r²SCAN gives Pd₃ZnB (space group Cmmm, #65) an average Bader volume per Pd atom of 16.5 Å³, an average Bader volume per Zn atom of 12.5 Å³ and an average Bader volume per B atom of 6.3 Å³.